1. Pb$_3$BeS$_2$Se$_2$ (#160): mBEEF calculated bandgap energy 0.00 eV
2. Sc$_4$Co$_2$Sn$_5$ (#12): DFT-r2SCAN calculated bandgap energy 0.00 eV
3. Fe$_5$Si (#123): DFT-r2SCAN calculated bandgap energy 0.00 eV
4. DyRu2Pb2 (I4/mmm): DFT-PBEsol calculated bandgap energy 0.00 eV
5. MgZn$_3$Hg$_2$Te$_6$ (#5), +1.6% biaxial strain in the (001) plane: TASK calculated bandgap energy 1.59 eV
6. C22H12N2O2S (P-1), at 1 GPa: DSH calculated bandgap energy 2.06 eV
7. Co$_4$PtNi (#187): DFT-r2SCAN calculated bandgap energy 0.00 eV
8. gallium(III) phosphide (#205): PBEsol+D3(BJ) calculated bandgap energy 0.23 eV; vs observed: GaP (phase not stated): band gap = 2.32 eV (77 K, indirect)
9. HfTiPt$_9$In (#139), at 8 GPa: optPBE-vdW calculated bandgap energy 0.00 eV
10. Ti$_5$Cr (#65): LAK calculated bandgap energy 0.00 eV
11. ordered Rb$_{0.5}$K$_{0.5}$ScS$_2$ (#187): MS2 calculated bandgap energy 2.27 eV
12. Ba4Ta2O9 (P63/m), +1.2% uniaxial strain along [1-100]: LC-ωPBE calculated bandgap energy 10.97 eV
13. La8Sc2Sb2SeS3 (C2/m), on the lattice of La8Al2Sb2SeS3: DFT-HSE06 calculated bandgap energy 0.00 eV
14. bismuth(III) arsenate (#141): LC-ωPBE calculated bandgap energy 10.00 eV
15. Mo$_2$WVSe$_5$Te$_3$ (#6), at 4.5 GPa: PBEsol+DMFT calculated bandgap energy 0.00 eV
16. α-diplatinum silicide, +2% uniaxial strain along [110]: rSCAN calculated bandgap energy 0.00 eV
17. C$_6$H$_{10}$Cl$_4$N$_4$Sn (#2), at 4 GPa: r2SCAN+D3(BJ) calculated bandgap energy 1.54 eV
18. La$_2$SnBr$_2$ (#166), +2% biaxial strain in the (0001) plane, other dimensions held: HSE12 calculated bandgap energy 0.87 eV
19. Ni$_3$Co$_4$Al (#123), on the lattice of Ti3Co4Al: SCAN calculated bandgap energy 0.00 eV
20. C22H12S4 (P-1), at 4 GPa: HSE06+D3 calculated bandgap energy 2.04 eV
21. tin(IV) selenide (#194): HSE06+D3(BJ) calculated bandgap energy 0.00 eV; vs observed: SnSe2 (CdI2 type (C6), P-3m1): band gap = 1.0 eV (indirect)
22. CAl4Br6O (R3m), on the lattice of CAl4Cl6O: r2SCAN+D3(BJ) calculated bandgap energy 2.34 eV
23. CaAgTeF (#129), +1% uniaxial strain along [001], other dimensions held: DD-r2SCANH calculated bandgap energy 2.51 eV
24. Nb$_2$Ni$_3$Co (#166): DFT-r2SCAN calculated bandgap energy 0.00 eV
25. In2Se3 (R-3m), on the lattice of In2S3: TASK calculated bandgap energy 0.29 eV; vs observed: unstrained In2Se3 (phase not stated): band gap = 1.3 eV
26. C$_5$H$_{10}$N$_2$Te$_2$ (#15), at 2 GPa: r2SCANh calculated bandgap energy 1.95 eV
27. Y3PdMg2 (P4/mmm): DFT-PBEsol calculated bandgap energy 0.00 eV
28. carbon ditelluride (#136): rev-vdW-DF2 calculated bandgap energy 0.60 eV
29. ordered CrS$_{1.5}$Se$_{0.5}$ (#156), +1% biaxial strain in the (0001) plane, other dimensions held: HSE12 calculated bandgap energy 0.64 eV
30. CoPt$_7$ (#225), -2% biaxial strain in the (001) plane: DFT-HSE06 calculated bandgap energy 0.00 eV
31. Ge3Sb2Se2Te4 (R3m): OFR2 (remark: doubtful: the gap is so narrow that the bands may be crossed or inverted) calculated bandgap energy 0.04 eV
32. Ga$_2$AlB$_2$As$_5$ (#8), +1% biaxial strain in the (010) plane: DFT-HSE06 calculated bandgap energy 1.12 eV